Computed values

When the reaction CH2* → CH* + H* on Ir(100) is calculated with rev-vdW-DF2 (remark: this method missed its lab check), the activation barrier from the adsorbed reactant is 0.28 eV.
We ran r2SCAN+rVV10//rev-vdW-DF2 on the reaction Al(N(CH3)2)3* → Al(N(CH3)2)2* + N(CH3)2* on Al-terminated RuAl(100) precovered with 14.9 Al per nm² (1.61 nm² surface supercell) (remark: the same calculation in rev-vdW-DF2 missed its lab check on clean surfaces' barriers; the surface itself rearranges; the layer is metastable) and found that its activation barrier from the adsorbed reactant is 0.86 eV.
We ran RPBE//rev-vdW-DF2 on the formation of RhO* and chd* from RhO(chd)* on the Rh(100) facet (chd: 1,3-cyclohexadiene) and found that its activation barrier from the adsorbed reactant is 0.59 eV.
We ran rev-vdW-DF2 on the splitting of Nb(CH3)3Cl2* into Nb(CH3)2Cl2* and CH3* on the silicon-terminated (10-12) face of NbSi2 already carrying 9.8 adsorbed hydrogen atoms per square nanometer (1.53 nm² surface supercell) (remark: this method missed its lab check on clean surfaces' barriers; the layer rearranges into a higher form than its reference, and a lower one may exist) and found that its activation barrier from the adsorbed reactant is 0.19 eV, its energy of the transition state relative to the gas-phase reactant is -0.90 eV and its energy of the transition state less that on the clean surface, both relative to the gas is 0.66 eV.
We ran RPBE//rev-vdW-DF2 on CH2CHCH2* → CH2CHCH* + H* on the Si-terminated MnP-type RhSi(011) surface (b < a < c setting) with 10.1 Si nm⁻² preadsorbed (1.58 nm² surface supercell) (remark: the surface itself rearranges; an adsorbed state may be short-lived; the search may have missed a lower arrangement of the layer) and found that its activation barrier from the adsorbed reactant is 1.82 eV.
When the dissociation CoO(Me-amd)* → CoO* + Me-amd* on the Co(0001) surface (Me-amd: N,N'-dimethylacetamidinate) is calculated with optB88-vdW//rev-vdW-DF2 (remark: the same calculation in rev-vdW-DF2 missed its lab check; the saddle has no imaginary mode on a rigid slab), the activation barrier from the adsorbed reactant is 0.80 eV.
We ran r2SCAN+rVV10//rev-vdW-DF2 on the fragmentation of surface-bound SiFN(CH3)2 into N(CH3)2 and SiF adsorbates on ZrSi2(021) (Si as the terminating layer, unit cell edges c < a < b) (remark: the same calculation in rev-vdW-DF2 missed its lab check) and found that its activation barrier from the adsorbed reactant is 0.66 eV.
When the reaction SiH2I2* → SiHI2* + H* on Si-terminated tetragonal MoSi2(112) precovered with 2.4 (CH3)3CN per nm² (1.65 nm² cell) is calculated with optB88-vdW//rev-vdW-DF2 (remark: the same calculation in rev-vdW-DF2 missed its lab check on clean surfaces' barriers; the barrier may be too low, as DFT didn't follow the whole path), the activation barrier from the adsorbed reactant is 0.54 eV, the reverse activation barrier from the separately adsorbed products is 1.56 eV and the energy of the transition state relative to the gas-phase reactant is -0.03 eV.
We ran RPBE//rev-vdW-DF2 on the surface reaction SiBr2N(CH3)2* → N(CH3)2* + SiBr2* on the Si termination of HfSi(210) indexed with b < c < a (remark: a bond is so stretched that an adsorbate may be little more than its pieces; the barrier may be far too high, as the path may not begin at the reactant's lowest pose) and found that its activation barrier from the adsorbed reactant is 0.95 eV.
We ran r2SCAN+rVV10//rev-vdW-DF2 on AlH(CH3)2* dissociation into Al(CH3)2* and H* on Al-terminated Al3Ta(110) with 17.9 preadsorbed Ta atoms per nm² (1.4 nm² surface supercell) (remark: the same calculation in rev-vdW-DF2 missed its lab check on clean surfaces' barriers; it may split as it lands) and found that its activation barrier from the adsorbed reactant is 0.22 eV.
We ran r2SCAN+rVV10//rev-vdW-DF2 on the reaction Mo(PhMe)2* → Mo(PhMe)* + PhMe* on Mo(110) precovered with 9.1 H per nm² (1.75 nm² surface supercell) (remark: the same calculation in rev-vdW-DF2 missed its lab check on clean surfaces' barriers; the path may rise further; only an estimate, as no saddle converged) and found that its activation barrier from the adsorbed reactant is 0.73 eV.
We ran RPBE//rev-vdW-DF2 on the reaction PtO(cod)* → Pt(cod)* + O* on Pt(111) (cod: 1,5-cyclooctadiene) and found that its activation barrier from the adsorbed reactant is 0.25 eV.
We ran r2SCAN+rVV10//rev-vdW-DF2 on the reaction Zn(C2H5)2* → Zn(C2H5)* + C2H5* on Ru(0001) precovered with 9.8 O per nm² (1.02 nm² cell) (remark: the same calculation in rev-vdW-DF2 missed its lab check on clean surfaces' barriers; it may split as it lands) and found that its activation barrier from the adsorbed reactant is 0.02 eV.
We ran r2SCAN+rVV10//rev-vdW-DF2 on dissociation of adsorbed Al(CH3)Br into adsorbed AlBr and CH3 on the Al-terminated (110) surface of D0₂₃ ZrAl3 (remark: the same calculation in rev-vdW-DF2 missed its lab check) and found that its activation barrier from the adsorbed reactant is 0.43 eV.
We ran optB88-vdW//rev-vdW-DF2 on *AlHF2 → *AlHF + *F on Ni2Al3(10-11) (Al-terminated) (remark: the same calculation in rev-vdW-DF2 missed its lab check) and found that its activation barrier from the adsorbed reactant is 0.55 eV and its energy of the transition state relative to the gas-phase reactant is -1.88 eV.
We ran rev-vdW-DF2 on the reaction Hf(CH3O)(MeCp)2N* → Hf(MeCp)2N* + CH3O* on Hf/N-terminated HfN(100) (remark: this method missed its lab check) and found that its activation barrier from the adsorbed reactant is 1.25 eV.